DFT results

r2SCAN meta-GGA predicts that CdHgSTe (Pmm2) ((001) plane strained biaxially by +0.8%) has an energy difference ΔE with respect to the unstrained lattice of 0.483 meV atom⁻¹ and an average in-plane stress (tensile positive) of 0.317 GPa.

MS-PBEl gives hexagonal-diamond Ge ((0001) plane strained biaxially by +0.8%) an energy difference ΔE with respect to the unstrained lattice of 2.120 meV atom⁻¹ and an average in-plane stress (tensile positive) of 1.764 GPa.

r2SCAN+rVV10 predicts that 2H-WS2 ((0001) plane strained biaxially by -0.75%) has an energy difference ΔE with respect to the unstrained lattice of 2.088 meV atom⁻¹ and an average in-plane stress (tensile positive) of -2.418 GPa.

HSE06 hybrid DFT predicts that Ag3SbO4 (P-43n) (-1% uniaxial strain along [110]) has an energy difference ΔE with respect to the unstrained lattice of 0.116 meV atom⁻¹ and a uniaxial stress (tension positive) of -0.287 GPa.

r2SCAN meta-GGA predicts that β-Y2Si2O7 (C2/m) ((100) plane strained biaxially by +0.75%) has an energy difference ΔE with respect to the unstrained lattice of 0.918 meV atom⁻¹ and an average in-plane stress (tensile positive) of 1.506 GPa.

r2SCAN meta-GGA gives KTlPb2Cl6 (R3) ((10-10) plane strained biaxially by +1%) an energy difference ΔE with respect to the unstrained lattice of 0.349 meV atom⁻¹ and an average in-plane stress (tensile positive) of 0.171 GPa.

GGA-PBEsol predicts that CsKCd2SPo2 (Cm) ((001) plane strained biaxially by +3.6%) has an energy difference ΔE with respect to the unstrained lattice of 8.026 meV atom⁻¹ and an average in-plane stress (tensile positive) of 0.957 GPa.

GFN1-xTB (tight binding) predicts that B4PAs2Sb (R3m) ((11-20) plane strained biaxially by +1%) has an energy difference ΔE with respect to the unstrained lattice of 2.988 meV atom⁻¹ and an average in-plane stress (tensile positive) of 3.447 GPa.

r2SCAN+D3(BJ) predicts that HfS3 (P21/m) (-4.5% strain along [010], no Poisson relaxation) has an energy difference ΔE with respect to the unstrained lattice of 24.61 meV atom⁻¹ and a uniaxial stress (tension positive) of -8.896 GPa.

PET-OMat-S (machine-learned potential) gives In2PAs (R3m) (+3% biaxial strain in the (0001) plane) an energy difference ΔE with respect to the unstrained lattice of 16.84 meV atom⁻¹ and an average in-plane stress (tensile positive) of 3.071 GPa.

AM05 gives CsMgAgS2 (Cmme) (-1.5% biaxial strain in the (010) plane) an energy difference ΔE with respect to the unstrained lattice of 1.927 meV atom⁻¹ and an average in-plane stress (tensile positive) of -0.781 GPa.

GFN1-xTB (tight binding) predicts that GaAl3PAs3 (Amm2) ((001) plane strained biaxially by -3%) has an energy difference ΔE with respect to the unstrained lattice of 11.79 meV atom⁻¹ and an average in-plane stress (tensile positive) of -2.992 GPa.

DFT-LDA predicts that CdAs2 (I4122) ((001) plane strained biaxially by -3%) has an energy difference ΔE with respect to the unstrained lattice of 8.814 meV atom⁻¹ and an average in-plane stress (tensile positive) of -1.928 GPa.

GGA-PBEsol predicts that AlAsO4 (I-4) ((001) plane strained biaxially by +2%) has an energy difference ΔE with respect to the unstrained lattice of 1.294 meV atom⁻¹ and an average in-plane stress (tensile positive) of 0.661 GPa.

GGA-PBEsol gives Zn5SSe4 (R3m) ((11-20) plane strained biaxially by +1.2%) an energy difference ΔE with respect to the unstrained lattice of 2.425 meV atom⁻¹ and an average in-plane stress (tensile positive) of 1.481 GPa.

GGA-PBEsol predicts that Zn2HgSe2Te (Cm) (applied [100]–[010] shear of +2.25%) has an energy difference ΔE with respect to the unstrained lattice of 0.802 meV atom⁻¹ and a shear component of the stress tensor of 0.465 GPa.

GGA-PBEsol predicts that Ga4AlP3As2 (R3m) ((10-10) plane strained biaxially by +3%) has an energy difference ΔE with respect to the unstrained lattice of 18.57 meV atom⁻¹ and an average in-plane stress (tensile positive) of 4.505 GPa.

DFT-LDA predicts that rhombohedral Al4C3 (R-3m) (+2.25% shear strain between [1-100] and [0001]) has an energy difference ΔE with respect to the unstrained lattice of 1.951 meV atom⁻¹ and a shear component of the stress tensor of 2.478 GPa.

PET-OMAD-S (machine-learned potential) gives Sc8Zr2ZnHg (I4/mmm) (+1% uniaxial strain along [110]) an energy difference ΔE with respect to the unstrained lattice of 0.520 meV atom⁻¹ and a uniaxial stress (tension positive) of 0.683 GPa.

BEEF-vdW gives SrCa3S4 (P4/mmm) (uniaxially strained by -0.75% along [110]) an energy difference ΔE with respect to the unstrained lattice of 0.528 meV atom⁻¹ and a uniaxial stress (tension positive) of -0.835 GPa.

r2SCAN+SOC predicts that TaP (I41md) ((001) plane strained biaxially by -0.8%) has an energy difference ΔE with respect to the unstrained lattice of 2.644 meV atom⁻¹ and an average in-plane stress (tensile positive) of -3.408 GPa.

r2SCAN meta-GGA gives Zn2Ga3AlO8 (R-3m) (-3% biaxial strain in the (0001) plane) (remark: doubtful: two programs disagree under PBEsol) an energy difference ΔE with respect to the unstrained lattice of 25.18 meV atom⁻¹.

PET-OMAD-S (machine-learned potential) predicts that SnGe3 (R3m) (+1% biaxial strain in the (0001) plane) has an energy difference ΔE with respect to the unstrained lattice of 1.752 meV atom⁻¹ and an average in-plane stress (tensile positive) of 1.096 GPa.

PBEsol+D3(BJ) gives zinc-blende GaN ((110) plane strained biaxially by -1%) an energy difference ΔE with respect to the unstrained lattice of 3.307 meV atom⁻¹ and an average in-plane stress (tensile positive) of -4.155 GPa.

PET-MAD-S 1.6 (machine-learned potential) predicts that In5AlP4As2 (P3m1) ((0001) plane strained biaxially by +0.8%) has an energy difference ΔE with respect to the unstrained lattice of 1.407 meV atom⁻¹ and an average in-plane stress (tensile positive) of 1.086 GPa.

r2SCAN meta-GGA predicts that Cd4Hg2S4TeSe (P1) (+3% biaxial strain in the (001) plane) has an energy difference ΔE with respect to the unstrained lattice of 12.50 meV atom⁻¹ and an average in-plane stress (tensile positive) of 2.411 GPa.

r2SCAN meta-GGA gives GeS2 (I-42d) ((001) plane strained biaxially by -1.5%) an energy difference ΔE with respect to the unstrained lattice of 0.587 meV atom⁻¹ and an average in-plane stress (tensile positive) of -0.257 GPa.

CHGNet 0.3.0 (machine-learned potential) gives Pt4AgTiCu4 (Pmmm) ((100) plane strained biaxially by -1.5%) an energy difference ΔE with respect to the unstrained lattice of 3.390 meV atom⁻¹ and an average in-plane stress (tensile positive) of -2.356 GPa.

r2SCAN+rVV10 gives Y2CBr2 (R-3m) (applied [11-20]–[0001] shear of +1.2%) an energy difference ΔE with respect to the unstrained lattice of 0.109 meV atom⁻¹ and a shear component of the stress tensor of 0.122 GPa.

GGA-PBEsol predicts that PbTe (P63/mmc) (uniaxially strained by -0.8% along [11-20]) has an energy difference ΔE with respect to the unstrained lattice of 0.199 meV atom⁻¹ and a uniaxial stress (tension positive) of -0.230 GPa.

GGA-PBEsol gives gamma-Si3N4 (Fd-3m) (+5.4% shear strain between [001] and [110]) an energy difference ΔE with respect to the unstrained lattice of 25.00 meV atom⁻¹ and a shear component of the stress tensor of 17.86 GPa.

PBEsol+D3(BJ) gives Rb2AuH5 (I4mm) ((001) plane strained biaxially by +3.6%) an energy difference ΔE with respect to the unstrained lattice of 2.699 meV atom⁻¹ and an average in-plane stress (tensile positive) of 0.750 GPa.